Computed values

compound; case; theory; remark; binding energy E_b with respect to a free O atom (E_F at the Si VBM, E_b > 0 if bound) [eV]
silicon dangling bond with three silicon neighbors after oxygen addition, close to the interface of HfO₂ with Si(001); 0.6 Å below the upper HfO₂/Si(001) interface (interface 1), in the Si; HISS; "one site in one model; a nearby site is lower; a lower state of another sort isn't counted; the site was built around H, so may be tight; a lower structure may be missing; the passivant also bonds to other atoms; not checked against measurements"; 5.09